Formula  Case  Method  Remark  ΔS(298 K, 1 bar) relative to separated reactants [J/(mol K)]
the reactant complex of the gas-phase reaction Hf(CH3O)3Cp + cyclo[NHSiH2NHSiH2] → Hf(NHSiH2NHSiH2OCH3)(CH3O)2Cp  singlet; second reactant: a molecular model of a silazane ring of two Si; surface modeled: silicon nitride  ωB97X-D3(BJ)  a structure keeps a stray imaginary mode  -190.6